r²SCAN with spin–orbit coupling predicts that MgZrNi$_{10}$ in Pmmm has a MCA constant of 0.48 MJ/m³, a magnetic anisotropy energy (MAE) of 0.045 meV per magnetic atom, an anisotropy field of 4.0 T, a κ (magnetic hardness) of 2.54 and a BH_max limit of 19 kJ/m³.

r²SCAN with spin–orbit coupling gives V5As in Cmmm a MCA constant of 0.012 MJ/m³, a magnetic anisotropy energy (MAE) of 0.0062 meV per magnetic atom and a spin-only magnetisation of 0.05 T.